compound, space group, functional, result
BaInGe2Se6, C2/c, r2SCAN+rVV10, states at the Fermi level 0.23 per eV per atom
CsNa₂Cu₃P₂, "R3̄m, No. 166", r2SCAN shifted to the HSE06 gap, refractive index at 589 nm (across c) 4.70; refractive index at 589 nm (along c) 3.04
SrMg₃Pd₂, "P6/mmm, No. 191", r²SCAN, mean Bader basin volume (Sr) 20.6 Å³; mean Bader basin volume (Mg) 9.5 Å³; mean Bader basin volume (Pd) 41.2 Å³
Y₃AlSe₂, "Immm, No. 71", r2SCAN+rVV10, reflectance (450 nm) 37 %; reflectance (550 nm) 41 %; reflectance (633 nm) 43 %; reflectance (650 nm) 44 %
Cs4LaAc3S8, R-3m, r2SCAN+rVV10 shifted to the HSE06 gap, refractive index at long wavelengths 2.09; electronic permittivity 4.35; refractive index at 589 nm 2.17; birefringence at long wavelengths 0.068; birefringence at 589 nm 0.083; Abbe number 16
ScMg₂In, "P4/mmm, No. 123", r²SCAN, quadrupole coupling size (Mg) 4.02 MHz; highest NQR line (Mg) 1.18 MHz; field gradient Vzz (In) 9.32 ×10²¹ V/m²; field gradient's asymmetry (In) 0.00; quadrupole coupling size (In) 174 MHz; highest NQR line (In) 29.0 MHz
gallium fluoride, "Pm3̄m, No. 221", r²SCAN, "electrons per atom (filled shells, Ga 4s) 0.4; band centre from the valence band top (filled shells, Ga 4s) -5.65 eV; electrons per atom (filled shells, Ga 4p) 0.6; band centre from the valence band top (filled shells, Ga 4p) -3.20 eV; electrons per atom (filled shells, F 2p) 5.6; band centre from the valence band top (filled shells, F 2p) -1.58 eV"
Ca₂Rh₄Ga₃Ge, "P4̄m2, No. 115", r²SCAN, permittivity at 633 nm (ε1) -5.8; permittivity at 633 nm (ε2) 19
Zr₂Ga₂Al, "C2/m, No. 12", r²SCAN, nearest neighbours (Ga–Al) 2.49 Å; nearest neighbours (Ga–Ga) 2.49 Å; nearest neighbours (Zr–Ga) 2.82 Å
Rb2LiInBi2, Ibam, r2SCAN+rVV10, energy above hull 0.0 meV/atom; cohesive energy 2.38 eV/atom; density 5.54 g/cm³; formation energy with spin-orbit coupling -0.538 eV/atom
Cd(PF₆)Cl, "P1, No. 1", r2SCAN+rVV10, energy above hull 24 meV/atom; cohesive energy 3.80 eV/atom; density 3.85 g/cm³
RbCdBe₂F₈, "C2/m, No. 12", r²SCAN, energy above hull 44 meV/atom; cohesive energy 4.24 eV/atom; density 3.93 g/cm³